According to r2SCAN+rVV10, the Ru/o-Hf0.5Zr0.5O2/Ru stack in short circuit ((111)-oriented Pca2_1 film, (0001)-oriented metal) (6 cation planes thick, ordered alloy, hcp Ru strained to fit the film, abrupt single-domain model, polarization counted from cubic fluorite, with Zr in place of all the outermost cations at its top interface, polarized away from the top interface, at the interface that the polarization points away from) (remark: not checked against measurements) has an areal density of contacts from the film's O to the electrode's Ru of 11.0 per nm², a shortest length of contacts from the film's O to the electrode's Ru of 1.98 Å, a mean length of contacts from the film's O to the electrode's Ru of 2.18 Å, an areal density of contacts from the film's Zr to the electrode's Ru of 33.1 per nm², a shortest length of contacts from the film's Zr to the electrode's Ru of 2.97 Å and a mean length of contacts from the film's Zr to the electrode's Ru of 3.45 Å.